First-principles data

SevenNet-0 (machine-learned potential) predicts that Ti<sub>4</sub>PbCaBa<sub>2</sub>O<sub>12</sub> in I4mm, tetragonal has a frequency of the highest optical mode at Γ in the computed cell of 810.7 1/cm and a ΔH<sub>mix</sub> relative to BaPbTi<sub>2</sub>O<sub>6</sub> (P4mm) and BaCaTi<sub>2</sub>O<sub>6</sub> (P4mm) of 2.022 meV/atom.
GGA-PBE predicts that a neutral oxygen monovacancy (V<sub>O</sub>) (site 5 of 6) in Mg<sub>4</sub>GeSiO<sub>8</sub> in Ima2, orthorhombic (28-site supercell) has an average outward breathing displacement of the defect's nearest neighbours of 0.022 Å and a largest atomic shift in the host crystal of 0.035 Å.
GGA-PBEsol predicts that a (11-20)-oriented film of Ag (~7 Å thick) has a workfunction of 4.39 eV.
SevenNet-0 (machine-learned potential) gives TaLa<sub>2</sub>SbO<sub>8</sub> in Cm, monoclinic a modulus of rigidity (Hill average) of 60.14 GPa, a Young's modulus (Voigt–Reuss–Hill average) of 155.0 GPa, a frequency of the highest optical mode at Γ in the computed cell of 771.8 1/cm, a polycrystalline Poisson's ratio ν (Hill average) of 0.289, a longitudinal sound velocity v<sub>l</sub> (polycrystalline) of 5.388 km/s and a shear sound speed (polycrystalline) of 2.935 km/s.
SevenNet-l3i5 (machine-learned potential) gives a neutral gallium monovacancy (V<sub>Ga</sub>) (site 2 of 3) in AlGa<sub>3</sub>P<sub>3</sub>As in R3m, rhombohedral (32-atom host supercell, chemical potentials taken from the elemental phases) an energy of formation of 2.34 eV.
r²SCAN gives the (11-20) face of CoAgO<sub>2</sub> in R-3m, rhombohedral (7.1 Å thick film) an electron affinity χ of 4.47 eV.
HSE gives the (001) face of monoclinic HfO<sub>2</sub> in P2<sub>1</sub>/c, monoclinic (10.5 Å thick film) (remark: doubtful: a label or description may not fit the structure that was computed) a calculated band gap of 5.85 eV. In the lab, bulk HfO2 (monoclinic, P21/c) shows a band gap of 6.0 eV (approximate).
GGA-PBEsol predicts that SnSiGeO6 in P1 has a length of lattice vector a of 4.895 Å, a b-axis length of 5.178 Å and a length of lattice vector c of 5.773 Å.
GGA-PBEsol gives the (0001) face of SnMn<sub>3</sub> in P6<sub>3</sub>/mmc, hexagonal (8.6 Å thick film) a magnetic moment of 1.75 μ_B/atom.
PW91 gives β-NaS a calculated band gap of 1.30 eV.
LDA predicts that nitrogen substituting for oxygen (N<sub>O</sub>) (next to 3 Cd and 1 Sn) in SnCdO<sub>3</sub> in C2/m, monoclinic (dopant: N, 8.33%) has a net magnetic moment of the simulation cell (spin only) of 1.053 μ_B and a largest single-site spin moment (m<sub>max</sub>) of 0.718 μ_B.
r²SCAN predicts that the (110) face of zinc-blende TaC (10.2 Å thick film) has a mean distance to the closest neighbouring atom of 2.043 Å, a height difference between the highest and lowest nuclei in the film of 8.590 Å and a smallest interatomic separation of 2.007 Å.
GGA-PBEsol predicts that tantalum substituting for hafnium (Ta<sub>Hf</sub>) in HfTiCN in R3m, rhombohedral (1 of 7 replaced) has a mean density of states in a window of roughly ±0.4 eV centred on E<sub>F</sub> of 0.294 states/eV per atom.
PBE+D3(BJ) predicts that a free-standing 2D crystal of SnGeSe<sub>4</sub> in C2/m, monoclinic (3L) has an electron affinity χ of 5.56 eV.
GGA-PBEsol gives galena (PbS) in Fm-3m (remark: doubtful: it includes the strain energy of another functional's geometry) a ΔE<sub>f</sub> of -0.54 eV per atom. Experiment gives PbS (Fm-3m) a formation enthalpy of -100.4 kJ/mol, or -0.5203 eV/atom (298 K).
GGA-PBEsol gives corundum-type Ti<sub>2</sub>O<sub>3</sub> a ΔE<sub>f</sub> of -3.04 eV per atom. In experiments on it, the formation enthalpy is -1521.6 kJ/mol (298 K).